Formula	Space group	System	Theory	Remark	Result
MgHf4TiNi6	Imm2	-	r2SCAN meta-GGA	-	volume 15 Å^3/atom
BInPSb	No. 17	-	GGA-PBEsol	without LO-TO splitting	highest Γ-point phonon frequency 751 cm⁻¹
Ba3FeO9Sn2	No. 164	at a pressure of 2.5 GPa	r2SCAN meta-GGA	-	net spin moment 0.3 Bohr magnetons per atom
C5HfTa2TiV	No. 6	-	HSE06 hybrid DFT	-	volume 11 Å^3/atom